When tellurium-site iodine (I$_{Te}$) (site 3 of 6) in a sheet of BiSb$_3$Te$_6$ (1 of 18 replaced) is calculated with GGA-PBEsol (remark: doubtful), the electron work function is 4.37 eV. We ran GGA-PBEsol on the ordered TiSi$_{0.5}$Ge$_{0.5}$(010) surface [P-6m2, #187] (3.5 Å thick layer) and found that its electron work function is 4.48 eV. We ran GGA-PBEsol on an atomically thin sheet of HfSe$_6$Sr (remark: doubtful) and found that its electron work function is 5.63 eV. We ran GGA-PBEsol on the PbSn(11-20) surface [R-3m, #166] (8.5 Å thick layer) and found that its electron work function is 3.83 eV. We ran DFT-LDA on the B20 MnSi(001) surface (4.5 Å thick layer) and found that its electron work function is 4.47 eV. We ran GGA-PBEsol on the Si$_2$TaTi(010) surface [P-6m2, #187] (5.8 Å thick layer) and found that its electron work function is 3.53 eV. We ran GGA-PBE on the AlAsNiPt(100) surface [Pmn2$_1$, #31] (5.6 Å thick layer) and found that its electron work function is 4.83 eV. We ran GGA-PBE on a sheet of TaMoS4 [C2/m] (2 layers) and found that its electron work function is 6.00 eV.